Calculated properties

As measured, CsCl (phase not stated) has a bulk modulus of 18.2 GPa (adiabatic). We ran DFT (r2SCAN) on rock-salt CsCl in Fm-3m and found that its compression modulus is 14 GPa.

We ran DFT (r2SCAN) on hexagonal NiB in P6_3/mmc and found that its compression modulus is 254 GPa.

We ran r2SCAN+rVV10 on trigonal Si16Sb8As30Te9 in P-3 and found that its compression modulus is 31 GPa.

When monoclinic B3O4Cl in C2 is calculated with r2SCAN+rVV10, the compression modulus is 28 GPa.